Simulation summary

At the r²SCAN level, a η-carbide-type W3Fe3N(100) slab (terminated by Fe2N (out of Fe2N2), with 2 Fe beneath) shows a work function of 4.31 eV.